r²SCAN ΔSCF on r²SCAN+rVV10 geometries run on a-Al₂O₃ (7.2 F/nm²), Al atom (bonded to O and 2 C, and to F of the surface) of intact adsorbed AlMe2(OiPr), surface coverage 0.90 nm⁻² (remark: not checked against measurements; one small patch, and a learned potential made the glass; the surface is metastable, as it has a lower form; a bond of the surface opens) finished: Al 2p3/2 core-electron binding energy shift (ΔCEBE) from Al attached to O and 2 C in gaseous (CH3)2AlOCH(CH3)2 = 0.42 eV, initial-state part of the Al 2p3/2 shift (relative to Al bonded to O and 2 C in gaseous AlMe2(OiPr)) = 1.12 eV, ΔEFS, final-state contribution to the Al 2p3/2 BE shift relative to Al bonded to O and 2 C in gaseous DMAI = -0.70 eV